Simulation summary

When antipolar orthorhombic (Pbca) HfO2 with Y on 6.25% of the cation sites and compensating vacancies on 1.56% of the O sites, with the dopants filling adjacent cation planes in turn, normal to the polar phase's c axis (stress-free, Hf30Y2O63 cell) is calculated with r²SCAN+rVV10, the effective coordination number of Y is 5.9, the mean bond length of Y is 2.228 Å, the effective coordination number of Hf is 6.8, the mean bond length of Hf is 2.134 Å, the effective coordination number of O is 3.4 and the mean bond length of O is 2.136 Å.
When diffusion of the pair of substitutional P and a vacancy on Ru sites along the Σ9 (221)[1-10] symmetric tilt grain boundary in CsCl-type RuAl is calculated with r²SCAN (remark: not checked against measurements; the defect's lowest form includes an antisite, and might come apart), the segregation energy from the same defect in bulk RuAl (negative if bound) is -2.66 eV.
When Ar at the Mo(110)/α-Al2O3(0001) coincidence interface with Al-terminated α-Al2O3 (1 solute per 0.77 nm², 11:4 surface unit cell match, twist angle 7.1°, Al2O3 strain 2.4% and -3.9%) is calculated with GGA-PBEsol (remark: not checked against measurements; an idealized interface, with no sites tried inside the Al2O3; the cell's two interfaces act on each other across the thin layer; a lower, rearranged form isn't counted), the segregation energy from a substitutional site in bulk Mo (negative if bound) (most stable site) is -3.56 eV.
When substitutional C on the Si site near the SiO2/4H-SiC(11-20) interface (in 4H-SiC, d = 3.8 Å from interface 1, site CN = 4 (C)) is calculated with r²SCAN (remark: one site in one model; the same calculation in HSE06 missed its lab check), the effective correlation energy U (charge 0) is 3.76 eV.